{"formula": "B3N2P", "sg": "P3m1", "xc": "DFT-r2SCAN", "ΔE_f [eV atom⁻¹]": -0.59}
{"formula": "indium aluminum oxide InAlO3", "sg": "R32", "case": "ordering with R32 symmetry, 12% of pairs unlike", "xc": "SevenNet-0+D3(BJ) (machine-learned potential)", "ΔE_f [eV atom⁻¹]": -2.31}
{"formula": "SbInSeTe2", "sg": "R3m", "xc": "DFT (LDA)", "ΔE_f [eV atom⁻¹]": -0.26}
{"formula": "intermetallic Ru3NiCuAl3", "sg": "Amm2", "xc": "MACE-MPA-0 (machine-learned potential)", "ΔE_f [eV atom⁻¹]": -0.43}
{"formula": "strontium aluminum silicide SrAl2Si2", "sg": "P-3m1", "xc": "DFT-PBE", "ΔE_f [eV atom⁻¹]": -0.30}
{"formula": "Mg2GeZnO4", "sg": "R3m", "xc": "WC", "ΔE_f [eV atom⁻¹]": -1.98}
{"formula": "Hf2MoN3", "sg": "Immm", "xc": "DFT-PBE", "remark": "doubtful", "ΔE_f [eV atom⁻¹]": -1.18}
{"formula": "intermetallic Co2PtNi", "sg": "Pmmm", "xc": "DFT (LDA)", "remark": "doubtful: it includes the strain energy of another functional's geometry", "ΔE_f [eV atom⁻¹]": 0.03}
{"formula": "intermetallic InNiPdSn", "sg": "P3m1", "xc": "revPBE", "ΔE_f [eV atom⁻¹]": 0.06}
{"formula": "Eu3Pd5Si", "sg": "Imma", "xc": "PBE+U", "ΔE_f [eV atom⁻¹]": -0.67}
{"formula": "zirconium nickel silicide ZrNiSi4", "sg": "R-3m", "xc": "DFT-PBE", "ΔE_f [eV atom⁻¹]": -0.40}
{"formula": "Pt5Ni3Ge2Si6", "sg": "Pm", "xc": "PET-OMat-S (machine-learned potential)", "ΔE_f [eV atom⁻¹]": -0.54}
{"formula": "scandium yttrium nitride ScYN2", "sg": "P4/mmm", "xc": "DFT-PBEsol", "ΔE_f [eV atom⁻¹]": -1.90}
{"formula": "scandium indium nitride ScInN2", "sg": "C2/m", "xc": "PET-OMat-S (machine-learned potential)", "ΔE_f [eV atom⁻¹]": -0.81}
{"formula": "GaNbSe2Te2", "sg": "P-6m2", "xc": "DFT (LDA)", "remark": "doubtful: it includes the strain energy of another functional's geometry", "ΔE_f [eV atom⁻¹]": -0.27}
{"formula": "intermetallic Mn6AlIn", "sg": "Pm-3", "xc": "DFT-r2SCAN", "remark": "doubtful: it includes the strain energy of another functional's geometry", "ΔE_f [eV atom⁻¹]": 0.41}